DFT results

At the LC-ωPBE-D3(BJ)/SMD//B3LYP-D4 level, the aqueous oxidation of the Al-As bond of Al(OH)2(H2O)-AsH2 (a cluster model of AlAs) by H2O2 (3 further explicit waters, etchant at 1 mol/L, multistep oxidation) (remark: this method missed its lab check; includes the metal's uptake of water; the metal may hold too few waters) shows a reactant-complex free energy at 25 °C, referenced to the free reactants of -5.4 kJ/mol, a free energy of the Al–O bond-forming transition state TS1 relative to the isolated reactants at 25 °C of 8.8 kJ/mol, a G_rel of the 1st intermediate (intact bond, new metal-bound group other than H2O, T = 25 °C, referenced to separated reactants) of 3.7 kJ/mol, a ΔG(separated reactants → TS2) at 25 °C with 2 H transfers in TS2 of 19.4 kJ/mol, a Gibbs free energy change at 25 °C from the separated reactants to the second intermediate, with the bond intact and a new non-water ligand on the metal center of -2.9 kJ/mol and a relative free energy of the third TS with respect to the separated reactants, As-O forms, Al-As breaks, O-O breaks and H transfers, 25 °C of 69.9 kJ/mol.
At the PBE0-D3(BJ)/SMD//B3LYP-D4 level, the aqueous oxidation of the Si-Si bond of Si(OH)3-SiH2PH2 (a cluster model of phosphorus-doped silicon) by peracetic acid (stepwise oxidative pathway, 1 M etchant, 3 added explicit waters) (remark: this method missed its lab check) shows a reactant-complex free energy at 25 °C, referenced to the free reactants of 12.6 kJ/mol, a ΔG at 25 °C from the separated reactants to the first transition state (Si–O bond formation with hydrogen transfer) of 75.0 kJ/mol, a Gibbs energy change from the separated reactants to the first intermediate (adduct) at 25 °C of 57.5 kJ/mol, a ΔG(separated reactants → adduct Int2) at 25 °C of 44.8 kJ/mol, a TS3 Gibbs energy relative to the separated reactants at 25 °C (Si-O formation, Si-Si rupture, O-O rupture, H transfer) of 59.1 kJ/mol and a ΔG of the product complex vs. separated reactants (25 °C) of -515.9 kJ/mol.
According to ωB97M-V/SMD//B3LYP-D4, NH3-assisted hydrolysis of the Si-O bond in Si(OH)3-OB(OH)2 (a borosilicate glass cluster model) in aqueous solution (extra explicit waters: 3, etchant: 1 M, mechanism: associative) (remark: this method missed its lab check) has a reactant-complex free energy at 25 °C, referenced to the free reactants of 11.5 kJ/mol, a ΔG at 25 °C from the separated reactants to the first transition state (Si–O bond formation with hydrogen transfer) of 45.5 kJ/mol, a relative Gibbs energy of the intermediate adduct (25 °C, separated reactants taken as zero) of 30.1 kJ/mol, a free energy of the second transition state (Si–O bond breaking) relative to the isolated reactants at 25 °C of 53.5 kJ/mol and a ΔG of the product complex vs. separated reactants (25 °C) of 14.5 kJ/mol.
According to ωB97M-V/SMD//B3LYP-D4, the aqueous oxidation of the Ge-Ge bond of GeH(GeH3)2-GeH3 (a cluster model of germanium) by H2SO5 (3 further explicit waters, etchant at 1 mol/L, its parts already together, one-step oxidation) (remark: this method missed its lab check) has a reactant-complex free energy at 25 °C, referenced to the free reactants of 27.0 kJ/mol and a ΔG of the product complex vs. separated reactants (25 °C) of -351.6 kJ/mol.
At the LC-ωPBE-D3(BJ)/SMD//B3LYP-D4 level, Si–O bond cleavage in Si(OH)3-OSi(OH)2F (a cluster model of SiO2) by OH⁻ in aqueous solution (extra explicit waters: 3, etchant: 1 M, mechanism: associative) (remark: this method missed its lab check) shows a reactant-complex free energy at 25 °C, referenced to the free reactants of -39.2 kJ/mol, a Gibbs free energy of the first transition state (Si-O bond formation and 2 H transfers) relative to the separated reactants at 25 °C of 26.5 kJ/mol, a relative Gibbs energy of the intermediate adduct (25 °C, separated reactants taken as zero) of -1.6 kJ/mol, a free energy of the second transition state (Si–O bond breaking) relative to the isolated reactants at 25 °C of 17.6 kJ/mol and a ΔG of the product complex vs. separated reactants (25 °C) of -19.3 kJ/mol.
According to LC-ωPBE-D3(BJ)/SMD//B3LYP-D4, the NH3-assisted H2O2 oxidation of the Si-Si bond of the Si model cluster Si(SiH3)3-SiH3 in aqueous solution (microsolvated by 3 additional waters, 1 M etchant with its components preassociated, oxidation via a stepwise route) (remark: this method missed its lab check) has a reactant-complex free energy at 25 °C, referenced to the free reactants of 26.7 kJ/mol, a Gibbs energy of the uncleaved intermediate referenced to infinitely separated reactants at 25 °C of 57.7 kJ/mol, a free energy of the second transition state (formation of the Si-O bond with cleavage of the Si-Si and O-O bonds) with respect to the isolated reactants at 25 °C of 98.8 kJ/mol and a ΔG of the product complex vs. separated reactants (25 °C) of -431.6 kJ/mol.
At the LC-ωPBE-D3(BJ)/SMD//B3LYP-D4 level, Si–O bond cleavage in Si(OH)3-OSi(OH)3 (a cluster model of SiO2) by H3PO4 in aqueous solution (extra explicit waters: 2, etchant: 1 M, mechanism: associative) (remark: this method missed its lab check) shows a reactant-complex free energy at 25 °C, referenced to the free reactants of 3.3 kJ/mol, a free energy of the Si–O bond-forming transition state TS1 relative to the isolated reactants at 25 °C of 43.5 kJ/mol, a Gibbs energy change from the separated reactants to the first intermediate (adduct) at 25 °C of 38.9 kJ/mol, a ΔG of TS2 vs. separated reactants (H transfer, 25 °C) of 58.1 kJ/mol, a ΔG(separated reactants → adduct Int2) at 25 °C of 50.7 kJ/mol and a TS3 free energy vs. free reactants (Si-O bond rupture, 25 °C) of 72.3 kJ/mol.
At the ωB97M-V/C-PCM//B3LYP-D4 level, the reaction SiF3-OHf(OH)3 + H2O assisted by H3PO4 (aqueous Si–O cleavage, Hf silicate cluster model) (extra explicit waters: 3, etchant: 1 M, mechanism: associative) (remark: this method missed its lab check; includes the metal's uptake of water; the metal may hold too few waters; forms with a further bridge, which can be much lower, were left out) shows a reactant-complex free energy at 25 °C, referenced to the free reactants of -53.2 kJ/mol, a Gibbs free energy of the first transition state (Si-O bond formation and 2 H transfers) relative to the separated reactants at 25 °C of -48.3 kJ/mol, a Gibbs energy change from the separated reactants to the first intermediate (adduct) at 25 °C of -64.5 kJ/mol, a ΔG(separated reactants → adduct Int2) at 25 °C of -32.9 kJ/mol, a Gibbs energy ΔG of transition state 3 (silicon–oxygen bond formation) at 25 °C with respect to the reactants at infinite separation of -33.3 kJ/mol and a G(INT3, adduct) − G(separated reactants) at 25 °C of -55.2 kJ/mol.
At the ωB97M-V/C-PCM//B3LYP-D4 level, aqueous-phase scission of the Si-N linkage of the cluster Si(NH2)(OH)2-NH2 (model for Si3N4) by HO2⁻, keeping the anion's O-O bond unbroken (extra explicit waters: 3, etchant: 1 M, mechanism: associative) (remark: this method missed its lab check) shows a reactant-complex free energy at 25 °C, referenced to the free reactants of 15.6 kJ/mol, a free energy of the Si–O bond-forming transition state TS1 relative to the isolated reactants at 25 °C of 30.4 kJ/mol, a Gibbs energy change from the separated reactants to the first intermediate (adduct) at 25 °C of 14.8 kJ/mol, a ΔG(separated reactants → TS2) at 25 °C with 2 H transfers in TS2 of 31.0 kJ/mol, a ΔG(separated reactants → adduct Int2) at 25 °C of 4.6 kJ/mol and a TS3 free energy vs. free reactants (Si-N bond rupture, 25 °C) of 8.5 kJ/mol.
According to PBE0-D3(BJ)/SMD//B3LYP-D4, the aqueous oxidation of the Si-P bond of Si(OH)3-PH2 (a cluster model of phosphorus-doped silicon) by H2O2 (stepwise oxidative pathway, 1 M etchant, 3 added explicit waters) (remark: this method missed its lab check) has a reactant-complex free energy at 25 °C, referenced to the free reactants of 15.2 kJ/mol, a relative Gibbs energy of the intermediate adduct (25 °C, separated reactants taken as zero) of 80.0 kJ/mol, a ΔG_rel(TS2) vs. separated reactants, P-O making, Si-P and O-O breaking, 2 H transfers, 25 °C of 94.5 kJ/mol and a ΔG of the product complex vs. separated reactants (25 °C) of -401.4 kJ/mol.
According to r2SCAN-D4/SMD//B3LYP-D4, the aqueous cleavage of the Si-O bond of SiF3-OSiH3 (a cluster model of SiO2) by water (6 further explicit waters, in pure water, associative path) (remark: this method missed its lab check) has a reactant-complex free energy at 25 °C, referenced to the free reactants of 20.7 kJ/mol, a Gibbs energy change from the separated reactants to the first intermediate (adduct) at 25 °C of -6.8 kJ/mol, a ΔG of TS2 vs. separated reactants (H transfer, 25 °C) of -7.3 kJ/mol, a ΔG(separated reactants → adduct Int2) at 25 °C of -11.0 kJ/mol and a ΔG of the product complex vs. separated reactants (25 °C) of -2.1 kJ/mol.
At the LC-ωPBE-D3(BJ)/SMD//B3LYP-D4 level, Si-Si bond cleavage in SiH(SiH3)(OH)-SiH3 (a cluster model of silicon) by NH2O⁻ in aqueous solution (extra explicit waters: 3, etchant: 1 M, mechanism: associative) (remark: this method missed its lab check) shows a reactant-complex free energy at 25 °C, referenced to the free reactants of -13.8 kJ/mol, a ΔG at 25 °C from the separated reactants to the first transition state (Si–O bond formation with hydrogen transfer) of 15.0 kJ/mol, a Gibbs energy change from the separated reactants to the first intermediate (adduct) at 25 °C of -8.3 kJ/mol, a G(TS2) − G(separated reactants) for the Si–Si bond-breaking step at 25 °C of 33.3 kJ/mol, a ΔG of the second intermediate vs. separated reactants (bond broken, new group bound to the center, 25 °C) of 13.7 kJ/mol and a free energy of the H-transfer transition state TS3 relative to the isolated reactants at 25 °C of 11.9 kJ/mol.
According to ωB97M-V/SMD//B3LYP-D4, cleavage of the Ti–N bond in TiF3-NH2 by HO2⁻ in aqueous solution, the O-O bond of the attacking HO2⁻ staying whole, TiF3-NH2 modelling oxidized Ti nitride surfaces (plus 3 explicit H2O, etchant conc. 1 M, route beginning with attachment of the incoming group to the metal) (remark: this method missed its lab check; includes the metal's uptake of water; the metal may hold too few waters) has a reactant-complex free energy at 25 °C, referenced to the free reactants of -152.0 kJ/mol, a free energy of the Ti–O bond-forming transition state TS1 relative to the isolated reactants at 25 °C of -116.8 kJ/mol, a free energy at 25 °C of the intermediate with the bond unbroken and a new non-aqua ligand on the metal centre, relative to the isolated reactants of -147.9 kJ/mol, a free energy of the second transition state (Ti–N bond breaking) relative to the isolated reactants at 25 °C of -113.5 kJ/mol and a ΔG of the product complex vs. separated reactants (25 °C) of -170.4 kJ/mol.
At the r2SCAN-D4/SMD//B3LYP-D4 level, F⁻-induced Ge-Si bond rupture with NH4⁺ present in the GeH2(OH)-SiH3 cluster model of SiGe in aqueous media (3 more waters included explicitly, 1 mol dm⁻³ etchant with its components already associated, proceeds associatively) (remark: this method missed its lab check) shows a reactant-complex free energy at 25 °C, referenced to the free reactants of 20.0 kJ/mol, a Gibbs energy change from the separated reactants to the first intermediate (adduct) at 25 °C of 29.9 kJ/mol, a ΔG of the second intermediate vs. separated reactants (bond broken, new group bound to the center, 25 °C) of 129.1 kJ/mol, a free energy of the H-transfer transition state TS3 relative to the isolated reactants at 25 °C of 121.8 kJ/mol and a ΔG of the product complex vs. separated reactants (25 °C) of 22.8 kJ/mol.
According to ωB97M-V/SMD//B3LYP-D4, aqueous-phase Si–Si bond scission by water (aided by H3PO4) in the SiH(SiH3)F-SiH3 cluster model of Si (extra explicit waters: 3, etchant: 1 M, mechanism: associative) (remark: this method missed its lab check) has a reactant-complex free energy at 25 °C, referenced to the free reactants of 10.5 kJ/mol, a ΔG at 25 °C from the separated reactants to the first transition state (Si–O bond formation with hydrogen transfer) of 78.7 kJ/mol, a Gibbs energy change from the separated reactants to the first intermediate (adduct) at 25 °C of 70.5 kJ/mol, a G(TS2) − G(separated reactants) for the Si–Si bond-breaking step at 25 °C of 104.2 kJ/mol, a ΔG of the second intermediate vs. separated reactants (bond broken, new group bound to the center, 25 °C) of 102.1 kJ/mol and a ΔG of the product complex vs. separated reactants (25 °C) of -76.8 kJ/mol.
According to r2SCAN-D4/SMD//B3LYP-D4, Si–O bond cleavage in SiF3-OSiH3 (a cluster model of SiO2) by HF in aqueous solution (etchant 1 mol dm⁻³, 1 additional explicit solvent water, associative mechanism) (remark: this method missed its lab check) has a reactant-complex free energy at 25 °C, referenced to the free reactants of 17.1 kJ/mol, a ΔG at 25 °C from the separated reactants to the first transition state (Si–F bond formation with hydrogen transfer) of 25.8 kJ/mol, a Gibbs energy change from the separated reactants to the first intermediate (adduct) at 25 °C of 22.7 kJ/mol, a ΔG of TS2 vs. separated reactants (H transfer, 25 °C) of 55.9 kJ/mol and a ΔG of the product complex vs. separated reactants (25 °C) of 16.9 kJ/mol.